crystal, symmetry, theory, result
KUH2Br8, P-1, r2SCAN+rVV10, mean Bader basin volume (K) 23.1 Å³; mean Bader basin volume (U) 18.6 Å³; mean Bader basin volume (H) 5.3 Å³; mean Bader basin volume (Br) 40.1 Å³
WMoTeSeS2, P3m1, r2SCAN+rVV10, mean Bader basin volume (W) 13.8 Å³; mean Bader basin volume (Mo) 14.0 Å³; mean Bader basin volume (Te) 27.0 Å³; mean Bader basin volume (Se) 23.6 Å³; mean Bader basin volume (S) 22.1 Å³
Ca8PdIn2, C2/m, DFT (r2SCAN), mean Bader basin volume (Ca) 19.0 Å³; mean Bader basin volume (Pd) 65.1 Å³; mean Bader basin volume (In) 67.1 Å³
MgZnHfO4, Imma, DFT (r2SCAN), mean Bader basin volume (Mg) 4.6 Å³; mean Bader basin volume (Zn) 11.1 Å³; mean Bader basin volume (Hf) 9.7 Å³; mean Bader basin volume (O) 14.0 Å³
EuMgZn, P-62m, DFT (r2SCAN), mean Bader basin volume (Eu) 24.0 Å³; mean Bader basin volume (Mg) 12.6 Å³; mean Bader basin volume (Zn) 39.2 Å³
CrTaO4, Cmmm, r2SCAN+U, mean Bader basin volume (Cr) 7.8 Å³; mean Bader basin volume (Ta) 9.0 Å³; mean Bader basin volume (O) 12.1 Å³
Ho6Co2Al, Immm, DFT (r2SCAN), mean Bader basin volume (Ho) 21.7 Å³; mean Bader basin volume (Co) 24.2 Å³; mean Bader basin volume (Al) 35.2 Å³
SnP2S6, R3, r2SCAN+rVV10, mean Bader basin volume (Sn) 15.3 Å³; mean Bader basin volume (P) 11.0 Å³; mean Bader basin volume (S) 27.7 Å³
BiCuNiO4, Imma, r2SCAN+U, mean Bader basin volume (Bi) 13.3 Å³; mean Bader basin volume (Cu) 13.5 Å³; mean Bader basin volume (Ni) 8.9 Å³; mean Bader basin volume (O) 12.6 Å³
NiHg, Pm-3m, DFT (r2SCAN), mean Bader basin volume (Ni) 11.8 Å³; mean Bader basin volume (Hg) 18.3 Å³
Sr2FeIr2, Immm, DFT (r2SCAN), mean Bader basin volume (Sr) 18.8 Å³; mean Bader basin volume (Fe) 18.4 Å³; mean Bader basin volume (Ir) 27.9 Å³
Ru4Ga3B2, P4/mmm, DFT (r2SCAN), mean Bader basin volume (Ru) 14.8 Å³; mean Bader basin volume (Ga) 11.0 Å³; mean Bader basin volume (B) 7.2 Å³
La4SiBiN, Cmcm, r2SCAN+rVV10, mean Bader basin volume (La) 25.2 Å³; mean Bader basin volume (Si) 41.2 Å³; mean Bader basin volume (Bi) 45.6 Å³; mean Bader basin volume (N) 14.9 Å³
C11H6ClO3P, P-1, r2SCAN+rVV10, mean Bader basin volume (C) 9.8 Å³; mean Bader basin volume (H) 6.1 Å³; mean Bader basin volume (P) 17.0 Å³; mean Bader basin volume (O) 15.6 Å³; mean Bader basin volume (Cl) 31.7 Å³
K2Ag4Se3, C2/m, DFT (r2SCAN), mean Bader basin volume (K) 21.7 Å³; mean Bader basin volume (Ag) 20.4 Å³; mean Bader basin volume (Se) 33.6 Å³
Y5Ni2Au2, Cmce, DFT (r2SCAN), mean Bader basin volume (Y) 17.0 Å³; mean Bader basin volume (Ni) 26.6 Å³; mean Bader basin volume (Au) 35.4 Å³